- Sr$_{2}$Ir$_{5}$Ga$_{2}$ (space group #166): DFT (r2SCAN) net spin moment 0.0 μ_B/atom